## wz-GaN with a cation-site Gd concentration of 16.7%, (0001) film, equibiaxial strain +1%, one SQS realization, cell contents Ga₄₀Gd₈N₄₈
HSE06 on r2SCAN+rVV10 geometries results
remark: this method missed its lab check; 4f levels left out
calculated E_gap (counting any defect levels): 3.0 eV

## the intermediate in the aqueous cleavage of the Si-O bond of Si(OH)F2-OSiH3 (a cluster model of SiO2) by H2PO4⁻, 3 further explicit waters, etchant at 1 mol/L, associative path; at this point: adduct
B3LYP-D4/C-PCM results
d(Si–O) for the bond to the leaving group: 1.652 angstrom

## cubic GaAs, gallium monovacancy (V_{Ga}), charge -2, spin 1/2, about C3v symmetry, nucleus: As with 4 Ga at 2.45 to 2.48 Å, 4.03 Å from the atom with the most spin, mean of 3 alike
r2SCAN on HSE06 geometries results
remark: sensitive to the k-mesh; the isotropic part lacks core polarization; in a test radical the isotropic part was over 25% off the all-electron value
isotropic hyperfine coupling to arsenic-75: 30.9 MHz
⁷⁵As anisotropic HFCC (A∥ − A_iso)/2: 17.3 MHz

## gas-phase reaction Si(CH3)2(N(CH3)2)2 + Si(CH3)(OSiH3)3 → Si(CH3)3(N(CH3)2) + Si(OSiH3)3(N(CH3)2), second reactant: a molecular model of a methyl; surface modeled: a low-k organosilicate
PBE0-D3(BJ)//ωB97X-D3(BJ) results
remark: not checked against measurements
enthalpy change of the reaction at 298 K: 4.5 kJ mol⁻¹

## outward diffusion of H at the Si-terminated C54-TiSi2(111) surface, axes a < b < c, the most weakly bound atom of an adsorbed layer of 10.3 H atoms/nm² (7 per cell), with the others left on the surface, from its most stable site 2.15 to 4.3 Å deep to that up to 2.15 Å deep, no tunneling
RPBE + harmonic transition-state theory on rescaled rev-vdW-DF2 geometries and vibrations results
remark: not checked against measurements; the clean surface is partly reconstructed; the shallow and deep sites lie at nearly one depth; the layer reconstructs the surface, and other reconstructions may be lower
log₁₀ rate constant (s⁻¹) at 200 °C: 12.0
log₁₀ rate constant (s⁻¹) at 300 °C: 12.2
log₁₀ rate constant (s⁻¹) at 400 °C: 12.4

## substitutional W on an Ga site with added H near the amorphous SiO₂/amorphous InGaZnO₄ interface, 6.1 Å from interface 1 on the amorphous InGaZnO₄ side
r²SCAN results
remark: one site in one model; includes a wider rearrangement of the stack; an unsure charge correction; the passivant doesn't stay bonded at the defect; not checked against measurements
energy of reaction for passivation, atoms referenced to H₂ molecules, Fermi energy at midgap of a-InGaZnO₄ (negative = exothermic): -1.21 eV

## a-Si₃N₄ with 4.3 NH₂/nm² and 4.3 NH/nm², reaction [C11H19O2]* + HfCp(NMe2)3 → NMe2* + [C11H19O2]Hf(C5H5)(NMe2)2 (HfCp(NMe2)3 = (cyclopentadienyl)tris(dimethylamido)hafnium) at a full inhibitor layer of 2,2,6,6-tetramethyl-3,5-heptanedione (enol) (bound by Hthd + NH2* → C11H19O2* + NH3; 1.7 per nm²), 1.16 nm² supercell, gas pressure 10 Pa
transition-state theory on optB88-vdW//r2SCAN+rVV10 results
remark: not checked against measurements; from a constrained structure, not a true saddle; its edge-sharing tetrahedra may be unusually reactive; one patch of a glass that a learned potential made; the slab has a lower form; with estimated vibrations
base-10 logarithm of the unimolecular rate constant from the adsorbed state in s⁻¹ at 250 °C: -62.9

## a free-standing (111) film of 3 cation layers cut from monoclinic (P21/c) Hf0.5Zr0.5O2, Hf and Zr in alternate planes, with 4 H2O taken up on each face per 49 Å² cell
HSE06 on r2SCAN+rVV10 geometries results
remark: not checked against measurements
E_rel w.r.t. monoclinic P21/c bulk and H₂O(g) at 0 K: -41.4 meV per cation

## clean InP(110), reaction Mg(C5H5)2(g) → MgC5H5* + C5H5* (dissociative adsorption; MgC5H5 goes to the P atom and C5H5 to the In atom) at two bonded surface atoms (bare In and bare P), 1.47 nm² cell
RPBE//r2SCAN+rVV10 results
remark: r2SCAN+rVV10 missed its lab check on barriers; a higher saddle may lie on the way; the saddle covers only part of the step; the saddle may be that of another motion
surface reaction barrier from the adsorbed reactant, E_act: 0.87 eV
TS energy vs. separated reactants: 1.06 eV
reverse barrier (from the adsorbed state): 0.77 eV
overall activation energy, largest rise from any state to a later one: 1.06 eV

## V_O–H complex near the a-HfO₂/a-In₂O₃ interface, 0.6 Å from interface 1 on the amorphous In₂O₃ side
r²SCAN results
remark: one site in one model; the passivant doesn't stay bonded at the defect; not checked against measurements
E_b(H) at constant q = +1 (vs. free H atom, E_b > 0 means bound): 4.06 eV

## In (I4/mmm)
r2SCAN with spin–orbit coupling results
remark: not checked against measurements
areal ballistic conductance for transport normal to the (001) plane: 1.06 ×10¹⁵ S/m²
areal ballistic conductance for transport normal to the (100) plane: 0.946 ×10¹⁵ S/m²
areal ballistic conductance for transport normal to the (110) plane: 1.02 ×10¹⁵ S/m²
areal ballistic conductance for transport normal to the (101) plane: 0.997 ×10¹⁵ S/m²
areal ballistic conductance for transport normal to the (111) plane: 1.00 ×10¹⁵ S/m²
ballistic conductance per area, mean over all planes: 0.998 ×10¹⁵ S/m²

## amorphous In-Ga-Zn-O (In:Ga:Zn = 5:1:3), O atom (bonded to 4 In; to 3 In and 1 Zn without the defect; 2.63 Å from the defect) at interstitial H (charge -1; as H on metal; nearest metals Zn at 1.7 Å, In at 1.9 Å, In at 2.9 Å, Zn at 3.1 Å and In at 3.5 Å)
r²SCAN results
remark: not checked against measurements; a learned potential made the glass; usually not the lowest form at this charge; includes a lasting rearrangement of the glass; without the cell's charged background, about 0.2 eV higher per unit of positive charge; with the core hole its sign may differ
initial-state ΔBE(O 1s) vs. the O mean in the defect-free film: -0.10 eV
O 1s binding energy shift without final-state effects, relative to the same atom in the absence of the defect: -0.29 eV

## ferroelectric o-phase (Pca21) Hf₀.₅Zr₀.₅O₂ (001) layer between two grounded Ti-terminated TiN (111) contacts, 8 cation planes thick, ordered alloy, rock-salt TiN strained to fit the film, abrupt single-domain model, polarization counted from cubic fluorite, with 1/2 O removed for each outermost cation at its top interface, polarized away from the top interface
PBEsol on r2SCAN+rVV10 geometries results
remark: the same calculation in HSE06 missed its lab check; the film became distorted at an interface
electron injection barrier at the electrode from which the polarization points away: 0.87 eV
electron Schottky barrier height with polarization pointing toward the interface: 0.43 eV
p-type Schottky barrier with polarisation pointing away from the interface: 3.14 eV
hole SBH at the interface on the head side of the polarization vector: 3.58 eV

## amorphous In-Ga-Zn-O (In:Ga:Zn = 4:1:1), O atom (bonded to 4 In at 2.13 to 2.28 Å) (the lower in coupling of 2 such), pristine structure from quench run 2
r2SCAN with semicore states results
remark: such values missed their lab check; a learned potential made the glass
¹⁷O C_Q: -1.76 MHz

## Ga₂O₃ in the amorphous phase, Ga atom (bonded to 4 O; 3.26 Å from the defect) at an O vacancy holding two H (charge +2; as one H on metal and a hydroxyl; the missing O was bonded to 3 Ga; nearest metals Ga at 1.8 Å, Ga at 1.8 Å, Ga at 2.6 Å, Ga at 3.1 Å and Ga at 3.5 Å)
LAK on r2SCAN geometries results
remark: such values missed their lab check; a learned potential made the glass
C_Q(⁷¹Ga): 22.3 MHz

## one Ta atom on a free-standing 1H-WSe₂ sheet with an O impurity on one Se site of the upper surface
r2SCAN+rVV10 results
remark: not checked against measurements; a trap on the path costs more to leave; from below, a trap on the path costs more to leave; the highest hop lies on one face, not in the crossing; assumes that the spin changes freely
E_a for penetration of the sheet from above, from the landing site: 2.30 eV
crossing barrier from the lower face to the upper face, with the landed adatom as initial state: 0.05 eV

## B-substituted Si₃Ge (P-4m2, 2.08% of Ge atoms replaced, dopant density 2.5×10²⁰ cm⁻³), ordered alloy, neutral dopants in a periodic supercell, undoped r2SCAN lattice parameters
r²SCAN results
remark: the same calculation in HSE06 missed its lab check
SOC-induced change in optical effective mass (undoped host, rigid bands, same hole concentration): 11 %

## gas-phase dissociation GaH3(NMe3)⁺ → GaH2(NMe3) + H⁺
ωB97M-V//ωB97X-D3(BJ) results
remark: not checked against measurements
reaction energy for dissociation at 0 K: 8.30 eV

## aqueous-phase Si–O bond cleavage by H2O, aided by H₃PO₄, in the SiO_xN_y model cluster Si(NH₂)(OH)₂-OSiH₃, 3 added explicit waters, c(etchant) = 1 mol/L, along the associative path
PBE0-D3(BJ)/SMD//B3LYP-D4 results
remark: this method missed its lab check; in ωB97M-V/SMD it lies below a neighboring minimum, so is no barrier from that side
relative free energy of the second transition structure (H transfer) at 25 °C, with the sum of the isolated reactants set to zero: -5.1 kJ mol⁻¹
Gibbs energy ΔG of transition state 3 (hydrogen transfer step) with respect to infinitely separated reactants at 25 °C: 9.9 kJ mol⁻¹

## isolated B⁰–Hf⁰ atom pair, lowest-lying state found, measured from the free-atom dissociation limit
scalar-relativistic ωB97M-V results
remark: not checked against measurements
pair interaction energy at an interatomic distance of 0.45 Å: 772.4 eV
pair interaction energy at an interatomic distance of 0.5 Å: 561.8 eV
pair interaction energy at an interatomic distance of 0.6 Å: 315.5 eV

## (Sc, Li) co-doped anatase TiO₂ (1 Sc_Ti + 1 Li_i in 8 f.u.), lowest arrangement found, stress-free, space group Cmm2, the ideal anatase cell's axes a ≤ b
LDA results
remark: not checked against measurements; functionals give different space groups
lattice constant a: 3.785 angstrom
cell parameter along the b axis: 3.817 angstrom
lattice parameter c: 9.413 angstrom
formula unit volume V_fu: 34.01 Å^3

## Langmuir–Hinshelwood step MoF₅* + AlH₃* → AlH₃F* + MoF₄* on Mo(110)
harmonic transition-state theory on rev-vdW-DF2 results
remark: this method missed its lab check on barriers; a reactant or product has no intact minimum; further bonds break past the saddle
log10 of the forward rate constant in s⁻¹ at 200 °C, per site at unit coverages: 4.8
log10 of the forward rate constant in s⁻¹ at 300 °C, per site at unit coverages: 6.2
log10 of the forward rate constant in s⁻¹ at 400 °C, per site at unit coverages: 7.2

## the reaction MoOBr* → MoO* + Br* on Si-terminated Mo3Si(110)
RPBE//rev-vdW-DF2 results
activation energy (E_a) relative to the adsorbed reactant state: 0.66 eV

## low-density a-InGaZnO₄ (ρ = 5.53 g/cm³), O atom (bonded to 1 In and 2 Ga; 2.75 Å from the defect) at interstitial H (charge -1; as H on metal; nearest metals Ga at 1.5 Å, Ga at 2.5 Å, Zn at 2.8 Å, Ga at 3.3 Å and Ga at 3.4 Å)
r²SCAN results
remark: not checked against measurements; a learned potential made the glass; usually not the lowest form at this charge; includes a lasting rearrangement of the glass; without the cell's charged background, about 0.2 eV higher per unit of positive charge; with the core hole its sign may differ
initial-state ΔBE(O 1s) vs. the O mean in the defect-free film: 0.12 eV
O 1s binding energy shift without final-state effects, relative to the same atom in the absence of the defect: 0.04 eV